(001)-oriented RuMo<sub>5</sub>Nb<sub>6</sub> surface (Immm), 20.3 Å film
functional: MS-PBEl
remark: doubtful: it includes the strain energy of another functional's geometry
surface formation energy: 2.84 J/m2